Simulation summary

Formula; Symmetry; System; Theory; Remark; Result
ordered W0.5Mo0.5Se2; -; sheet, uniaxial strain ε_yy = +1.5%, y in-plane and ⊥ shortest lattice vector; HSEsol; -; E_vac − E_CBM 3.81 eV
ZnFe2Se4; Fd-3m; -; LDA; -; "electronic density of states near the Fermi level (within about 0.4 eV) 0.986 states/eV per atom; electron spin polarization in an energy window around E_F -67.28 %; max. atomic spin moment m_s 1.072 μB"
KLaPt2Sb2; Pmm2; -; GGA-PBE; -; electronic density of states near the Fermi level (within about 0.2 eV) 0.558 states/eV per atom
SrSn2As2; R-3m; -0.8% biaxial strain in the (0001) plane; GGA-PBEsol; without LO-TO splitting; highest optical phonon frequency at Γ 192 1/cm
BiTeF; P63mc, no. 186; -; PBE+D3(BJ); -; electron effective mass 0.27 m_e
YLuAl2O6; I-42m, no. 121; -; GGA-PBEsol; -; electron effective mass 0.68 m_e
InGa2P3; P3m1, no. 156; biaxial ε_∥ = +1.5%, (0001) plane; GFN1-xTB (tight binding); -; "E(ε) − E(0) 4.486 meV atom⁻¹; mean biaxial stress (tension positive) 2.006 GPa"
PtNiSi2; P4mm; -; GGA-PBEsol; -; cell volume per atom 12.9 Å³ per atom